Computed values

* MgZnO2 (Pmc21), La on Mg's site, an ordered alloy: r²SCAN lanthanum Bader net charge at a total defect charge of +1 2.05 e